Simulation summary

DFT-r2SCAN run on Pd2IrCr [P4/mmm] finished: largest spin moment within a sphere = 3.17 μB
DFT-r2SCAN run on CuNiCoGe [F-43m] finished: largest spin moment within a sphere = 1.41 μB
DFT-r2SCAN run on Sn3V12P [Pmmm] finished: largest spin moment within a sphere = 1.19 μB
DFT-r2SCAN run on MnCuS2 [R3m] finished: largest spin moment within a sphere = 3.87 μB
DFT-r2SCAN run on Sc4CoPd [C2/c] finished: largest spin moment within a sphere = 0.50 μB
DFT-r2SCAN run on VCr2Si [Ama2] finished: largest spin moment within a sphere = 0.98 μB, best other order less best altermagnet = -4.7 meV per magnetic atom
r²SCAN+U run on CoZnMg6O8 [P4/mmm] finished: largest spin moment within a sphere = 2.57 μB
r²SCAN+U run on cubic Fe3B7O13I finished: largest spin moment within a sphere = 3.45 μB, mean spin splitting in the top 1 eV of filled states = 0.011 eV, mean spin splitting in the bottom 1 eV of empty states = 0.009 eV, best other order less best altermagnet = 5.3 meV per magnetic atom
DFT-r2SCAN run on Ca2Ir3 [Immm] finished: largest spin moment within a sphere = 0.55 μB
DFT-r2SCAN run on RuAlBaO6 [P312] finished: largest spin moment within a sphere = 0.52 μB
DFT-r2SCAN run on Gd6PoO12 [R-3] finished: largest spin moment within a sphere = 6.84 μB
r²SCAN+rVV10 run on NpCe2Cs3Te6 [C2/m] finished: largest spin moment within a sphere = 3.83 μB
DFT-r2SCAN run on Co4Sc3As4 [Immm] finished: largest spin moment within a sphere = 0.78 μB, best other order less best altermagnet = -1.9 meV per magnetic atom
DFT-r2SCAN run on NiCu4S4 [I-42m] finished: largest spin moment within a sphere = 0.83 μB
r²SCAN+U run on VPbO3 [P4mm] finished: largest spin moment within a sphere = 0.71 μB
r²SCAN+U run on Ca2CuTeO6 [P21/c] finished: largest spin moment within a sphere = 0.73 μB, mean spin splitting in the top 1 eV of filled states = 0.018 eV, mean spin splitting in the bottom 1 eV of empty states = 0.004 eV, best other order less best altermagnet = -0.2 meV per magnetic atom